Simulation summary

crystal, functional, remark, single-path hopping rate in the second most favorable direction at 25 °C [s⁻¹], single-path hopping rate in the second most favorable direction at 100 °C [s⁻¹], single-path hopping rate in the second most favorable direction at 250 °C [s⁻¹], single-path hopping rate in the second most favorable direction at 400 °C [s⁻¹]
C_1 on Al(110), transition-state theory on RPBE, "the same calculation in r2SCAN+rVV10 missed its lab check on barriers; the prefactor is assumed, and may be tenfold off", 170, 28000, 1e+07, 2.9e+08
a single O adatom on bare β-Mo2N(001), transition-state theory on rev-vdW-DF2, the same calculation in r2SCAN+rVV10 missed its lab check on barriers, 13000, 760000, 8.2e+07, 1.1e+09
a single Hf adatom on bare AlN(10-10), transition-state theory on r²SCAN+rVV10, "this method missed its lab check on barriers; the adatom is metastable, as it's lower once it enters or rearranges the surface; assumes that the spin changes freely along the path", 2.1e-43, 3.6e-32, 2.4e-19, 3e-12
Zr_1 on W(100), transition-state theory on r²SCAN+rVV10, this method missed its lab check on barriers; the slab's magnetism may be an artefact, 1.1e-10, 3.5e-06, 0.49, 350
"single P_ad on clean W2N(001) (β-Mo2N type, tetragonal)", transition-state theory on r²SCAN+rVV10 with rev-vdW-DF2's prefactor, "this method missed its lab check on barriers; a lower route may have been missed; the slab's magnetism may be an artefact; the surface is metastable, as it has a lower form", 5.1e-27, 3.6e-19, 3.1e-10, 2.8e-05
a single Os adatom on Ru(10-10), transition-state theory on RPBE with PBEsol's prefactor, the same calculation in r2SCAN+rVV10 missed its lab check on barriers; functionals disagree on its spin; the slab's magnetism may be an artefact, 4.4e-07, 0.0023, 41, 9200
Rh_1 on clean GaAs(110), transition-state theory on r²SCAN+rVV10, "this method missed its lab check on barriers; it lies within the top layers, so is no ordinary adatom; the saddle lies beneath the surface", 2.1e-09, 3.4e-05, 2.0, 910